Simulation summary

Compound	Symmetry	System	Method	Minimum carbon–phosphorus separation r_min [Å]	C–P stretching force constant for the nearest P atom [eV/Å²]	Minimum carbon–indium separation r_min [Å]	C–In stretching force constant for the nearest In atom [eV/Å²]	d(C–In) for the 2nd closest In atom [Å]	C–In stretching force constant for the 2nd nearest In atom [eV/Å²]
zinc-blende InP	F-43m	interstitial C, neutral, 2 unpaired electrons	DFT-PBEsol	1.69	25.5	2.18	8.8	2.21	7.3